First-principles data

At the DSH level, K4WO5 (I4) shows a calculated energy band gap of 6.98 eV.
At the HSE12 level, Pt7Ni5 (Pmm2) (-2% biaxial strain in the (010) plane) shows a net spin moment of 0.63 μB per atom.
At the SevenNet-0 (machine-learned potential) level, IrTa7 (No. 200) shows a formation energy from the elements of -0.24 eV/atom.
At the PBEsol level, LaNbO4 (lanthanum niobate) (No. 88) (remark: doubtful) shows a reciprocal of the direction-averaged inverse hole effective mass of 2.188 m0.